Simulation summary

B3LYP-D4/C-PCM with 12 explicit outer waters run on aqueous-phase [Hf(H3SiO4)2(OH)3(H2O)]−, octahedral, singlet, ligand bound by 2 O, protonated at O ×6; ligand, in any protonation state: silicate finished: mean length of the bonds between Hf and ligand O = 2.071 angstrom, ⟨r(Hf–OOH)⟩ = 2.100 angstrom, mean hafnium–oxygen distance for inner-sphere water ligands = 2.259 angstrom, number of hydrogen bonds donated to outer-sphere water molecules = 5, number of H-bonds accepted by the solute from the outer waters = 8
TASK on r2SCAN geometries run on InN (P63mc) with Te on 2.78% of the N sites (8.9×10²⁰ cm⁻³), periodic array of neutral dopants, at the undoped r2SCAN lattice, no spin-orbit coupling (remark: the same calculation in HSE06 missed its lab check) finished: optical effective mass along the c axis (undoped host, rigid bands, same electron concentration) = 0.367 m_0, Drude effective mass transverse to the c axis of the dopant-free host with the same number of electrons in rigid bands = 0.403 m_0
PBEsol ΔSCF on r2SCAN+rVV10 geometries run on Al(111) (clean surface), Pt atom (in C3H9Pt; bonded to 3 C, and to 4 Al of the surface) of reacted Pt(MeCp)Me3 (split into C3H9Pt (on Al) and C6H7 (on Al)), surface coverage 0.91 nm⁻² (remark: its lab check passed, but had no case like this; its calibration, in a metal, may not carry over; other products may be lower; less sure for a transition metal in a compound) finished: EB(Pt 4f7/2) (EF = 0, calibrated to one experimental line) = 72.61 eV
optB88-vdW//rev-vdW-DF2 run on Co(CH3N(CH2)CH2CH2N(CH3)CH3) adsorbed on Al/Co-terminated CoAl(110) precovered with 4.4 AlCl per nm², 0.91 nm² of surface per periodic cell (remark: the same calculation in rev-vdW-DF2 missed its lab check on clean surfaces) finished: formation energy (reference phases: Co(s), CH4(g), NH3(g), H2(g)) = 4.93 eV, ΔΔE_ads vs. clean surface (positive = weaker binding) = -0.21 eV
CCSD(T)//ωB97X-D3(BJ) run on gas-phase dissociation SnCl3(NHMe) → SnCl3 + NHMe (remark: not checked against measurements) finished: bond cleavage energy at 0 K = 2.86 eV
PBEsol on HSE06 geometries run on zinc-blende Si0.5Ge0.5, Ag_Si, an ordered alloy, charge +1, spin 1, about Cs symmetry, nucleus: Ge with 3 Si at 2.38 to 2.39 Å and 1 Ag at 2.52 Å, with the most spin (remark: the isotropic part lacks core polarization) finished: a_iso(⁷³Ge) = -16.0 MHz, ⁷³Ge dipolar hyperfine constant T (A∥ = a_iso + 2T) = -5.68 MHz
RPBE on rescaled r2SCAN geometries run on cubic Ir [Fm-3m, #225], decohesion at a (111) layer of scandium atoms substituting for iridium, Sc areal density 3.91 nm⁻², i.e. 1 per 4 in-plane primitive cells, uncharged cell, interlayer spacing 2.22 Å at the cut (remark: the same calculation in r2SCAN missed its lab check) finished: change in relaxed cleavage energy per scandium atom (energy of segregation from the crystal to the cleaved surface, negative means embrittlement) = -0.24 eV, relative change in relaxed W_sep vs. the pure crystal = -3.6 %
r2SCAN run on ordered Hf0.5Zr0.5O2 [Pc, #7], C_O-H_i pair, at an O site coordinated by 2 Hf and 2 Zr (mean distance 2.19 Å), magnetic moment 1 μB in charge state -2 and 0 μB in charge state -3, metastable configuration in charge state -2 (remark: one charge is never the lowest (negative U); such values missed their lab check) finished: structural relaxation energy of the q = -2 state from the atomic positions of the q = -3 state = 0.88 eV, dimensionless Huang–Rhys coupling constant S for the defect relaxing in charge state -2 from its charge -3 geometry = 23, effective vibrational energy ħΩ of the charge -2 state along the -2/-3 configuration coordinate = 31 meV, structural relaxation energy of the q = -3 state from the atomic positions of the q = -2 state = 0.92 eV, dimensionless Huang–Rhys coupling constant S for the defect relaxing in charge state -3 from its charge -2 geometry = 23, effective vibrational energy ħΩ of the charge -3 state along the -2/-3 configuration coordinate = 32 meV
r2SCAN+rVV10 run on Ti adatom on clean wz-ZnO(10-10), single-adatom limit (remark: this method missed its lab check on metal adatoms; one such structure, met by chance) finished: adsorption energy from the free atom, once it has entered or rearranged the surface = -7.216 eV
r2SCAN run on Ga-Zn-O in the amorphous phase (Ga:Zn at. ratio 1:2), Zn atom (bonded to 4 O; 3.43 Å from the defect) at an O vacancy (charge 0; the missing O was bonded to 3 Ga; nearest metals Ga at 1.4 Å, Ga at 1.7 Å, Ga at 2.4 Å, Zn at 3.4 Å and Zn at 3.7 Å) (remark: not checked against measurements; a learned potential made the glass; includes a lasting rearrangement of the glass; with the core hole its sign may differ) finished: Zn 1s binding energy shift without final-state effects, relative to the Zn average in the defect-free film = -0.09 eV, initial-state Zn 1s core-level shift (CLS) from the same atom's binding energy in the pristine structure = -0.34 eV
HSE06 on r2SCAN+rVV10 geometries run on unsupported 2-cation-layer (010) slab cleaved from ferroelectric o-ZrO2 (Pca21), c as the polar axis, 2 O removed from each side per 27 Å² cell, 2 F added for every O removed (remark: this method missed its lab check; it may have no barrier to the lower form; only metastable; the k-mesh can miss a band edge) finished: ionization energy from the bulk VBM averaged over both surfaces = 10.82 eV
r2SCAN run on amorphous mixed oxide of indium, gallium and zinc in the atomic proportions 5:1:3, In atom (bonded to 5 O; 3.36 Å from the defect) at an O vacancy with one H 2.5 Å away (charge -1; as H on metal; the missing O was bonded to 3 In and 1 Zn; the metals nearest to the vacant site are In at 1.6 Å, In at 1.8 Å, Zn at 2.7 Å, In at 2.7 Å and In at 3.3 Å) (remark: not checked against measurements; a learned potential made the glass; metals trap two of the electrons, and in HSE06 such forms are almost never as stable as charge +1; without the cell's charged background, about 0.2 eV higher per unit of positive charge; with the core hole its sign may differ) finished: In 1s binding energy shift without final-state effects, relative to the In average in the defect-free film = -0.08 eV, initial-state In 1s core-level shift (CLS) from the same atom's binding energy in the pristine structure = 0.03 eV
DLPNO-CCSD(T)/CBS//B3LYP-D4 plus ωB97M-V/SMD solvation run on acid hydrolysis of the Si–O bond in the SiO2 cluster model SiF3-OSiH3 by aqueous H3O⁺, +1 explicit H2O, [etchant] = 1 M, associative route (remark: this method missed its lab check; in ωB97M-V/SMD it lies below a neighboring minimum, so is no barrier from that side; with so few waters the separated reactants lie too high, so the etchant seems too reactive) finished: free energy of the third transition state (Si-O bond breaking) with respect to the isolated reactants at 25 °C = 80.7 kJ/mol
r2SCAN run on monoclinic HfO2 [P21/c], La on Hf's site next to interstitial H, charge +1, C1 symmetry, local vibrational mode: the highest of 2, mainly a stretch of O-H finished: fraction of the mode's kinetic energy localized on the defect's H atom = 0.94, fraction of the mode's kinetic energy on one O atom 0.98 Å from the defect H atom = 0.06
optB88-vdW//rev-vdW-DF2 run on the reaction SiH4* → SiH3* + H* on Ru(0001) precovered with 11.8 F per nm², 1.02 nm² cell (remark: not checked against measurements; an adsorbed state may be short-lived) finished: ΔEr (each adsorbed species calculated separately) = 0.02 eV
HSE06 run on β-Ga2O3, Al_Ga-v_O pair, Ga site: 6-fold O coordination, mean distance 2.00 Å, O site: 3-fold Ga coordination, mean distance 1.87 Å, net moment 1 μB (q = +1) and 0 μB (q = 0), metastable geometry for q = +1 (remark: one charge is never the lowest (negative U); the pair isn't bound at some charges) finished: mass-weighted lattice relaxation ΔQ between the +1 and 0 charge states = 3.38 amu^½ Å, maximum displacement of any atom between the q = +1 and q = 0 geometries = 0.25 angstrom